Calculated properties

monoclinic ZrTa₃Si₄ (Pm, monoclinic) (+1.8% shear deformation between [001] and [010]) was studied in PET-OMat-S (machine-learned potential), where its energy relative to the unstrained structure equals 2.322 meV/atom and its shear stress τ equals 2.592 GPa.
As measured, NaSbO3 (ilmenite, R-3) has a band gap of 3.6 eV. Within DFT-r2SCAN, NaSbO3 (Pm-3m) (remark: doubtful) is found to have a calculated band gap of 0.16 eV.
trigonal Mg₂ZnO₃ (P-3m1, trigonal) (biaxial ε∥ = +2%, (0001) plane) was studied in GW (G0W0 from PBEsol), where its calculated band gap equals 4.97 eV.
Within DFT-PBE, tetragonal ordered Sr₀.₅Ca₀.₅ZrO₃ (P4/mmm, tetragonal) is found to have a lattice constant a of 5.878 Å, a unit-cell parameter c of 4.156 Å, a volumetric mass density of 4.696 g/cm^3 and a mean nearest-neighbour distance of 2.250 Å.
Within PET-OMat-S+D3(BJ) (machine-learned potential), In5P2As3 (C2) is found to have a Debye temperature from elastic constants of 254.8 K.
Within DFT-PBE, cubic ordered Hf₀.₅Zr₀.₅Mo₂ (F-43m, cubic) (-2% strain applied along the [001] axis) is found to have a volumetric mass density of 9.980 g/cm^3, a mean nearest-neighbour distance of 2.811 Å, a shortest Hf–X distance (X in the first shell) of 3.099 Å, a d_max from Hf to its first coordination shell of 3.281 Å and a strain averaged over the two transverse directions of 0.754 %.
Within DFT (LDA), orthorhombic dimolybdenum carbide (biaxial ε∥ = +0.5%, (001) plane) is found to have a d_max from C to its first coordination shell of 2.105 Å and a strain along the (001) plane normal of -0.399 %.
Within PBE+D3(BJ), AuAgO8Br2 (R3m) (at 1.5 GPa) is found to have a lattice constant a of 6.248 Å, a unit-cell parameter c of 23.64 Å, a volumetric mass density of 3.693 g/cm^3, a mean nearest-neighbour distance of 1.758 Å, a shortest O–X distance (X in the first shell) of 1.623 Å and a d_max from O to its first coordination shell of 1.703 Å.